DFT results

compound; space group; case; functional; remark; result
Ru(0001) with one hcp-bound O atom per four top-layer Ru atoms (2×2 periodicity); -; Cl atom (bonded to Si, and to Ru of the surface) of intact adsorbed SiCl2, coverage 0.99 × 10¹⁴ cm⁻²; r2SCAN ΔSCF on r2SCAN+rVV10 geometries; "not checked against measurements; a bond of the surface opens"; "core-level Cl 2p3/2 binding-energy shift (relative to Cl bonded to Si in gaseous SiCl2, after adding the adsorbate-free surface's work function) -2.15 eV; initial-state part of the Cl 2p3/2 shift (relative to Cl bonded to Si in gaseous SiCl2, after adding the adsorbate-free surface's work function) 0.55 eV; final-state (screening) part of the Cl 2p3/2 shift (relative to Cl bonded to Si in gaseous SiCl2, after adding the adsorbate-free surface's work function) -2.70 eV"
F-loss channel forming SiCl₂I⁻ in DEA to gaseous SiFCl₂I; -; -; r2SCAN-D4//ωB97X-D3(BJ); not checked against measurements; thermochemical threshold energy at 0 K 3.42 eV
bare RuAl(110) surface; -; Cl atom (bonded to B) of intact adsorbed BCl3, coverage 1.00 × 10¹⁴ cm⁻²; r2SCAN on r2SCAN+rVV10 geometries; "at best metastable, as a reacted form is lower; a charge-transfer final state, so the main line may lie higher"; "Bader charge of Cl (with the core hole, counting its charge) -0.08 e; adsorbate's gain of Bader electrons with the core hole (which overstates the charge transfer) 0.83"
HfO₂(1̄11) (monoclinic, hydroxylated, 2.3 terminal OH nm⁻² + 2.3 bridging OH nm⁻²); -; "C atom (bonded to 2 H and 2 C; one of 2 alike) of intact adsorbed butanal, coverage 0.76 × 10¹⁴ cm⁻²"; r2SCAN on r2SCAN+rVV10 geometries; a bond of the surface opens; "Bader charge of C (ground state) 0.04 e; Bader charge of C (with the core hole, counting its charge) -1.09 e; adsorbate's gain of Bader electrons with the core hole (which overstates the charge transfer) 0.16; range of the initial-state C 1s shifts over the like atoms (highest less lowest) 0.16 eV"
transition state of the gas-phase protolysis Pt(CH3)2(cod) + HCOOH → Pt(HCOO)(CH3)(cod) + CH4; -; "singlet path; cod: 1,5-cyclooctadiene"; ωB97X-D3(BJ); -; "magnitude of the imaginary frequency 1024 cm-1; total Hirshfeld charge on the first reactant's atoms 0.39 e"
Ni(acac)2 adsorbed on α-cristobalite SiO2(101) with 4.9 single silanols per nm²; -; molecular adsorbate, areal density 0.61 nm⁻²; RPBE-D3//r2SCAN+rVV10; the same calculation in r2SCAN+rVV10 missed its lab check; adsorption energy (negative if bound) -1.29 eV
T′-La₂PdO₄; I4/mmm, No. 139; r2SCAN-optimized geometry; LAK; it has a gap, or nearly one, in some functional, so may be no metal; "ballistic conductance per area (across the (001) plane) 0.00605 ×10¹⁵ S/m²; ballistic conductance per area (across the (100) plane) 0.149 ×10¹⁵ S/m²; ballistic conductance per area (across the (110) plane) 0.164 ×10¹⁵ S/m²; ballistic conductance per area (across the (101) plane) 0.142 ×10¹⁵ S/m²; ballistic conductance per area (across the (111) plane) 0.160 ×10¹⁵ S/m²"
WC; P6̄m2, No. 187; isolated [101̄0] wire in vacuum, 0.65 nm in diameter,, 16 atoms per unit cell, composition W₈C₈; r2SCAN; "magnetic here, unlike the bulk, perhaps spuriously; functionals differ widely on its moments"; density of states at the Fermi level (broadened, with the Fermi level inside its gap) 0.0013 states/(eV atom)
Hf₀.₅Zr₀.₅O₂ in the tetragonal P42/nmc structure with Sc replacing 6.25% of the cations, charge-balanced by vacancies on 1.56% of the O sites; -; in-plane lattice fixed to the polar phase's (111) plane at 0% biaxial strain, most stable orientation of this phase, one Hf₁₅Zr₁₅Sc₂O₆₃ special quasirandom structure; r2SCAN+rVV10; this method missed its lab check; energy relative to the polar Pca21 film 34.4 meV per formula unit
w-CoO(0001) with a bridging OH density of 5.7 × 10¹⁴ cm⁻² (Co native oxide model); -; "tricarbonyl(trimethylenemethane)ruthenium adsorbed on a full inhibitor layer of acetylacetone (enol) (bound by Hacac + OH* → C5H7O2* + H2O; 2.8 per nm²), less one molecule per cell,, 1.40 nm² supercell, gas pressure 10 Pa"; transition-state theory on r2SCAN+rVV10; "not checked against measurements; with estimated vibrations"; log10 of the equilibrium fractional coverage by the intact molecule, ignoring reactions (250 °C) -7.7
Zr-doped rutile TiO₂ (1 Zr replacing Ti in 8 formula units); -; coherent (110) epilayer on IrO₂, space group P1, axes referred to the ideal rutile cell, a ≤ b; r2SCAN+rVV10; "not checked against measurements; for one orientation of the dopants"; "lattice constant a 4.510 Å; lattice constant b 4.511 Å; lattice constant c 3.161 Å; volume per formula unit 32.15 Å³; largest deviation of a cell angle from 90° 0.3 degrees"
CoSi₂; Fm3̄m, No. 225; self-supporting film (orientation (100), thickness 0.71 nm), 5-atomic-layer slab, Si termination on both surfaces, ordered Cl overlayer adsorbed on the upper one at a coverage of 7.1 atoms/nm², 300 K, current ∥ [011], atomic-sphere projection; r2SCAN; -; "share of the ballistic conductance (on the adsorbed Cl) 2.1 %; share of the ballistic conductance (layer 1 from the top, Si) 12.1 %; share of the ballistic conductance (layer 2 from the top, Co) 29.1 %; share of the ballistic conductance (layer 3 from the top, Si) 6.2 %; share of the ballistic conductance (layer 4 from the top, Co) 32.9 %; share of the ballistic conductance (layer 5 from the top, Si) 17.6 %"
In-Ga-Zn oxide (amorphous, 1:1:2 metal atomic ratio); -; "O atom (bonded to 2 In and 2 Zn; 2.04 Å from the defect) at an O vacancy holding one H (charge -1; as H on metal; the missing O was bonded to 2 In and 2 Zn; nearest metals In at 1.7 Å, Zn at 1.9 Å, Zn at 2.0 Å, Zn at 2.6 Å and Zn at 3.3 Å)"; HSE06 on r2SCAN geometries; "such values missed their lab check; a learned potential made the glass; it may ionize in a larger cell; metals trap two of the electrons, and in HSE06 such forms are almost never as stable as charge +1; includes a lasting rearrangement of the glass"; quadrupole coupling C_Q of ¹⁷O 1.77 MHz
Mg substituting for Cu at the Σ5 (310)[001] symmetric tilt grain boundary in θ-CuAl₂; -; replacing Cu at the grain-boundary plane, solute density 1/0.91 nm⁻²; r2SCAN; not checked against measurements; segregation energy from a substitutional site in bulk CuAl2 (negative if bound) -0.26 eV
Si₀.₅Ge₀.₅(100)-(2×1):H surface (one H on each dimer atom) with 13.1 O per nm² then adsorbed; -; surface area of 1.23 nm² per cell; r2SCAN+rVV10; "a rebuilt layer, which a real surface needn't reach; one random arrangement of the alloy"; "mean Bader charge before the modification (lifted surface Si bonded to 3 O of the added atoms) 0.09 e; mean Bader charge after the modification (lifted surface Si bonded to 3 O of the added atoms) 2.68 e; mean length of the intact back bonds to Ge before the modification (lifted surface Si bonded to 3 O of the added atoms) 2.407 Å; mean length of the intact back bonds to Ge after the modification (lifted surface Si bonded to 3 O of the added atoms) 2.400 Å"
dissociative electron attachment to gas-phase ReI₃ yielding I⁻ and ReI₂; -; -; CCSD(T)//ωB97X-D3(BJ); not checked against measurements; thermochemical threshold energy at 0 K -0.93 eV
β-Si₃N₄; P6₃/m, No. 176; Cd-on-Si substitution, net magnetization 1 μB (q = -1), 0 μB (q = -2); DD-r2SCAN; such values missed their lab check; "relaxation energy (charge -1, from the geometry of charge -2) 0.84 eV; Huang Rhys factor (charge -1, from the geometry of charge -2) 14; effective phonon energy (charge -1, along the -1/-2 configuration coordinate) 52 meV; relaxation energy (charge -2, from the geometry of charge -1) 0.95 eV; Huang Rhys factor (charge -2, from the geometry of charge -1) 14; effective phonon energy (charge -2, along the -1/-2 configuration coordinate) 60 meV"
SiO₂ on the (110) surface of Si₀.₇₅Ge₀.₂₅ constrained in plane to the silicon lattice; -; mean line of the regular O atoms inside the amorphous SiO2 in a stack; r2SCAN ΔSCF on HSE06 geometries; one small model of the interface; core-level O 1s binding energy (from the valence band maximum of Si0.75Ge0.25, calibrated to one measured line) 532.63 eV
TiNI₃(a) → TiI₃(a) + N(a) step on the TiN(100) slab with a terminating layer of N and Ti atoms; -; -; rev-vdW-DF2; -; "Ti-N distance in the transition state (breaking bond) 3.38 Å; magnitude of the transition state's imaginary frequency (rigid slab) 140 cm-1; net Bader charge on the adsorbate in the transition state -0.91 e; zero-point correction to the forward barrier -0.04 eV"
W; Im3̄m, No. 229; exchange of a solute Ga atom with a neighboring W vacancy, d = 2.74 Å, Δ(x, y, z) = (0.5, 0.5, 0.5) in fractional coordinates; PBEsol + a wind-force scattering model; "the same calculation in r2SCAN missed its lab check; the calculated sign isn't robust; its sign is often wrong in transition metals"; electron-wind coefficient K, the wind's effective charge times the resistivity (negative if pushed along the electron flow) (current along the jump) 27 μΩ cm
electron-induced loss of a singly charged chlorine cation from gas-phase MoOClBr leaving neutral MoOBr and 2 free electrons; -; -; r2SCAN-D4//ωB97X-D3(BJ); not checked against measurements; thermochemical threshold energy at 0 K 17.49 eV
gas-phase dissociative electron attachment e⁻ + SiBr(NMe2)3 → Si(NMe2)3⁻ + Br; -; -; ωB97M-V//ωB97X-D3(BJ); not checked against measurements; thermochemical threshold energy at 0 K 3.29 eV
single Ag atom on freestanding pristine hexagonal bilayer SiO₂; -; transition-state structure for through-plane migration across the sheet; r2SCAN+rVV10; -; deformation energy of the sheet 0.13 eV
Si; -; S–O complex (S_Si–Oᵢ), charge 0, atom: S with 3 Si at 2.20 to 2.65 Å and 1 O at 2.65 Å, part of the defect; PBEsol ΔSCF on r2SCAN geometries; "such values missed their lab check, which had only other elements; one k-point can split like atoms by about 0.3 eV; less sure, as charge may have moved towards the hole"; core-level S 2p binding-energy shift (relative to S on Si's site at charge 0) -0.79 eV